formula, symmetry, case, functional, remark, result
Ba4SbTe2Cl, No. 139, -, DFT-r2SCAN, -, ΔEf -2.0 eV atom⁻¹
Sr3Pt4Zn4, No. 121, "neutral carbon interstitial (C_i), 33-atom cell", DFT-r2SCAN, -, N(E) within ~0.4 eV of EF 0.355 states/eV per atom
Zr6CoIn2, P-62m, "Ta substituting for Zr (13-fold site), 1 in 18", optB88-vdW, doubtful: it includes the strain energy of another functional's geometry, ΔE_sub 0.9 eV
MgCdZnSe3, P3m1, "(11-20) surface, 8.3 Å film", DFT-PBEsol, -, IP 5.9 eV
CrSeI, P21/m, "sheet, 2 layers", DFT-r2SCAN, -, EA 4.5 eV
LiSc2BiO6, No. 146, "neutral copper interstitial (Cu_i), 40-atom cell", EV93, doubtful, calculated largest Eg near the Fermi energy 2.082 eV
V4N2PAs, No. 187, "substitutional chlorine on the nitrogen site (Cl_N), 1 in 8", DFT (LDA), doubtful: it includes the strain energy of another functional's geometry, ΔE_sub 3.7 eV
CoCu2Al3, No. 156, "(11-20) surface, 4.1 Å film", DFT-r2SCAN, -, E_vac − EF 4.3 eV
BaMgAu2Ga, No. 119, "(100) surface, 6.6 Å film", DFT-PBEsol, -, E_vac − EF 3.3 eV
Cs2SnCl2At2, No. 139, "substitutional gallium on the tin site (GaSn), 1 in 5", r²SCAN+D3(BJ), -, ΔE_sub 0.6 eV
PdCu2Sn2, No. 187, -, DFT-PBEsol, -, calculated electronic band gap 0.0 eV
wurtzite CdSe, P63mc, "Lu substituting for Cd, 1 in 18", DFT-PBEsol, -, ΔE_sub -1.4 eV
PdCu5Zn6, Cmmm, -, DFT-PBEsol, -, N(E) within ~0.4 eV of EF 0.277 states/eV per atom
Ni3Cu4, No. 12, -, MEAM (force field), -, Voigt–Reuss–Hill shear modulus 60.34 GPa; modulus of elasticity (Hill average) 159.7 GPa; ν_VRH 0.324; longitudinal sound velocity vl (polycrystalline) 5.144 km/s; transverse sound velocity vt of the polycrystalline aggregate 2.626 km/s; ΘD (elastic) 386.2 K
Y3AuZn2, No. 123, -, DFT-r2SCAN, -, ΔEf -0.6 eV atom⁻¹
MgGa12, No. 204, "(001) surface, 3.9 Å film", DFT-HSE06, doubtful: it includes the strain energy of another functional's geometry, surface energy σ 0.6 J/m²
Ti6WIr5, No. 65, "neutral vacant iridium site (VIr) (site 2 of 3), 36-atom cell", r²SCAN+SOC, -, N(E) within ~0.4 eV of EF 0.683 states/eV per atom
AuGeP2, I-42d, "neutral Ge-on-P antisite, 32-atom cell, from the pure elements", WC, doubtful: it includes the strain energy of another functional's geometry, defect formation energy 0.2 eV
La4AuBr5, No. 12, "(010) surface, 4.1 Å film", DFT-PBEsol, -, E_vac − EF 2.9 eV
scandium(III) telluride, No. 2, "substitutional arsenic on the tellurium site (AsTe) (site 1 of 6), 1 in 24", DFT-PBEsol, -, calculated energy separation between the highest filled and lowest empty states 0.000 eV
K2ScRuO6, Fm-3m, "Ca substituting for Sc, 1 in 4", DFT-r2SCAN, -, ΔE_sub 3.5 eV
Al2PSb, Pmn21, -, DFT-PBEsol, -, transverse sound velocity vt of the polycrystalline aggregate 3.104 km/s; ΘD (elastic) 354.9 K
MoRu4Al3, I4/mmm, "(100) surface, 6.4 Å film", DFT-HSE06, doubtful: it includes the strain energy of another functional's geometry, surface energy σ 2.9 J/m²
GaAlAsSb, R3m, -, r²SCAN-L, -, calculated energy separation between the highest filled and lowest empty states 0.025 eV
MoMnGaC, No. 186, "neutral antisite molybdenum on the gallium sublattice (MoGa), 32-atom cell", DFT-r2SCAN, "doubtful: the cell, or its vacuum, may be too small for this result", "avg. 1NN radial relaxation around the defect (+ outward, − inward) 0.008 Å"
IrCo, No. 164, "(10-10) surface, 9.2 Å film", DFT-PBEsol, -, calculated electronic band gap 0.0 eV
Fe2Pt3Ni3, F222, "neutral Ni-on-Pt antisite (next to 4 Fe, 4 Ni and 4 Pt), 32-atom cell, from the pure elements", DFT-PBEsol, doubtful: it relaxed to a cell whose proportions differ from the given one's by over 8%, defect formation energy 0.2 eV
SiC3O8, No. 5, -, DFT-PBEsol, -, electron effective mass 0.81 m0
ZnV2O4, P3m1, "neutral O interstitial, 42-atom cell", WC, -, N(E) within ~0.4 eV of EF 0.514 states/eV per atom; spin polarization around the Fermi energy 80.25 %; M_tot per cell 19.91 Bohr magnetons; maximum atom-resolved spin moment 1.795 Bohr magnetons
NpSi3, No. 123, "neutral vacant silicon site (VSi) (site 2 of 2), 32-atom cell, Np-rich", DFT-PBEsol, -, defect formation energy 1.6 eV
Sr3Ru4Sn4, No. 121, "neutral vacant tin site (VSn), 33-atom cell, from the pure elements", optB88-vdW, doubtful: it includes the strain energy of another functional's geometry, defect formation energy 2.7 eV
RuPdAs, F-43m, "neutral Pd vacancy, 48-atom cell, from the pure elements", DFT-PBEsol, -, defect formation energy 1.2 eV